rev-vdW-DF2 gives the reaction Mo(CH2CHCH2)Cp(CO)2* → Mo(CH2CHCH2)(CO)2* + (Cp)* on Mo(110) precovered with 1.7 CH2CHCH2 per nm² (cell cross-section 1.75 nm^2) (remark: this method missed its lab check on clean surfaces' barriers; a lower path may have been missed; only an estimate, as no saddle converged; DFT didn't follow the whole path) an energy of the transition state relative to the gas-phase reactant of -1.83 eV.